DFT results

## the gas-phase ligand exchange MoOCl3 + SiH3N(CH3)2 → MoO(N(CH3)2)Cl2 + SiH3Cl
ωB97X-D3(BJ) results
molar reaction entropy ΔrS at T = 298 K and p = 1 bar: -24.0 J/(mol K)
ΔZPE_rxn: 0.8 kJ/mol